Computed values

r2SCAN+rVV10 gives a free-standing (100) film of 6 cation layers cut from polar orthorhombic (Pca21) ZrO2 (polar axis c, with 3 H2O taken up on each face per 26 Å² cell) (remark: not checked against measurements; some molecules are loosely bound and turn easily; sensitive to the arrangement of H) a mean cation Bader charge in cation layer 1 (counted from the face with the higher vacuum level) of 2.70 e, a mean cation Bader charge in cation layer 2 (counted from the face with the higher vacuum level) of 2.68 e, a mean cation Bader charge in cation layer 3 (counted from the face with the higher vacuum level) of 2.68 e, a mean cation Bader charge in cation layer 4 (counted from the face with the higher vacuum level) of 2.68 e, a mean cation Bader charge in cation layer 5 (counted from the face with the higher vacuum level) of 2.68 e and a mean cation Bader charge in cation layer 6 (counted from the face with the higher vacuum level) of 2.70 e.